α-cristobalite SiO$_{2}$(101) surface with 4.9 single silanol groups per nm², band of the bend of OH bonded to Si (mixed with the motion of the slab's own bonds; the higher in wavenumber of 2 such; 2 modes per cell) at the reacting site before the step O-H* + SiMe3Cl → O-SiMe2Cl* + CH4, cell area 1.6 nm² by DFT (PBEsol) (remark: not checked against measurements) → IR band intensity per simulation cell (electric field along the surface normal) 27 km/mol
AlB2-type ScB2 (space group P6/mmm), averaged over orientations, single crystal with fully diffuse surfaces by RPBE + a Boltzmann size-effect model (remark: not checked against measurements; its bulk resistivity comes from a calculation that missed its lab check) → 295 K resistivity of a 5 nm-thick film 18.0 μΩ cm, 295 K resistivity of a 10 nm-thick film 13.4 μΩ cm, 295 K resistivity of a 20 nm-thick film 10.9 μΩ cm, 295 K resistivity of a 50 nm-thick film 9.35 μΩ cm
hexagonal WC (space group P-6m2) by DFT (PBEsol) → lattice parameter a 2.8992 angstrom, length of lattice vector c 2.8272 angstrom [measured: a = 2.9, c = 2.828 Å (WC type)]
InGaZnO$_{4}$ (amorphous, low density, 5.24 g/cm³), O atom (bonded to 3 In; 3.94 Å from the defect) at an O vacancy (charge +2; the missing O was bonded to 1 In and 2 Zn; nearest metals Zn at 2.2 Å, In at 2.4 Å, Zn at 3.0 Å, Ga at 3.1 Å and Ga at 3.2 Å) by LAK on r²SCAN geometries (remark: such values missed their lab check; a learned potential made the glass) → NQCC C_Q for ¹⁷O 4.65 MHz